Computed values

## intermetallic Zr3Sn (No. 221)
MS2 results
theoretical band gap Eg: 0.00 eV
experiment: Zr3Sn (A15, Pm-3n): band gap = 0 eV (a metal, no gap)

## copper gallium aluminum selenide Cu2GaAlSe4 (No. 82)
HSE06 results
theoretical band gap Eg: 1.79 eV
experiment: CuAl0.5Ga0.5Se2 (alloy): band gap = 2.21 eV (single crystal, 10 K, from A exciton series, wavelength-modulated reflectivity)

## Ba2CN2Br2 (No. 12), -1% biaxial strain in the (001) plane
DD-RSH-CAM+SOC results
theoretical band gap Eg: 6.44 eV

## Sn2S3Se (C2/m)
HISS results
theoretical band gap Eg: 1.69 eV

## lithium palladium hydride LiPd2H (No. 227)
r2SCAN results
theoretical band gap Eg: 0.00 eV

## Ca3SSe2 (Immm)
HSE06 results
theoretical band gap Eg: 3.06 eV

## RhNiCu2 (Fm-3m)
r2SCAN results
theoretical band gap Eg: 0.00 eV

## MnCrAl (P4/nmm)
optB88-vdW+SOC results
theoretical band gap Eg: 0.00 eV